Computed values

Formula	Space group	System	Theory	Remark	Result
CuNiLaCa	Amm2	-	PBEsol	without LO-TO splitting	top optical phonon 185 cm⁻¹
6H-silicon carbide	P63mc	Mo_Si defect (site 3 of 3), 1 in 24	r2SCAN	-	lattice constant a 3.095 Å; lattice constant c 15.18 Å; mean distance from the doped site to its 4 nearest neighbours 2.028 Å; change in volume per atom 1.610 %
Ba6IrO2	C2/m	(010) surface, 8.7 Å film	PBEsol	-	work function 2.3 eV
Zn7SSe6	Imm2	neutral Se vacancy (site 3 of 3), 28-atom cell, from the pure elements	MACE-MPA-0 (machine-learned potential)	-	defect formation energy 3.6 eV